[ωB97M-V/SMD//B3LYP-D4 with no outer waters] aqueous [HfF6]²⁻, octahedral, singlet: intrinsic atomic orbital partial charge on hafnium = 1.85 e, IAO charge per coordinated F (avg.) = -0.64 e